First-principles data

| compound | symmetry | system | theory | result |
|---|---|---|---|---|
| Sn5Ge7 | P2 | P substituting for Ge (site 4 of 4), 1 in 14 | r2SCAN meta-GGA | cell parameter a 6.076 Å; cell length b 6.060 Å; unit-cell parameter c 9.570 Å; average of the 4 shortest interatomic distances from the doping site 2.553 Å; ΔV/V (per-atom volumes) 0.175 % |
| Zr4NbPd3 | P4/mmm, tetragonal | - | r2SCAN meta-GGA | cell parameter a 3.443 Å; unit-cell parameter c 12.78 Å; mass per unit volume 8.520 g/cm^3; mean nearest-neighbour distance 2.893 Å; separation of the closest pair of atoms 2.863 Å |
| CsPbCO3F | P-6m2, hexagonal | thallium incorporated on the lead sublattice, 1 in every 6 substituted | r2SCAN meta-GGA | cell parameter a 5.408 Å; unit-cell parameter c 4.972 Å; ΔV/V (per-atom volumes) -0.496 % |
| ordered Hg0.6Zn0.4Te | Cm, monoclinic | gallium incorporated on the zinc sublattice, 1 in every 6 substituted | r2SCAN meta-GGA | cell parameter a 7.838 Å; cell length b 22.73 Å; unit-cell parameter c 4.483 Å; average of the 4 shortest interatomic distances from the doping site 2.682 Å; ΔV/V (per-atom volumes) 1.329 % |
| Cd6S4SeTe | P3m1 | - | r2SCAN meta-GGA | cell parameter a 4.269 Å; unit-cell parameter c 20.89 Å |
| La2Cu2O5 | Cm, monoclinic | - | DFT (PBEsol) | cell parameter a 7.573 Å; cell length b 16.11 Å; unit-cell parameter c 5.296 Å |
| Ir2CoPt | R3m | - | r2SCAN meta-GGA | cell parameter a 2.703 Å; unit-cell parameter c 26.18 Å |
| Cu9SbAs2S12 | I-42m, tetragonal | germanium incorporated on the arsenic sublattice, 1 in every 4 substituted | r2SCAN meta-GGA | cell parameter a 5.290 Å; unit-cell parameter c 31.74 Å; average of the 4 shortest interatomic distances from the doping site 2.253 Å; ΔV/V (per-atom volumes) -0.182 % |